First-principles data

According to r²SCAN, a 2D form of antimony(III) sulfide (Pnma) (2 layers) has a CBM depth below vacuum of 4.07 eV.
According to GGA-PBE, the CdSnTe3 (11-20) surface (R3m) (4.4 Å film) has a CBM depth below vacuum of 3.95 eV.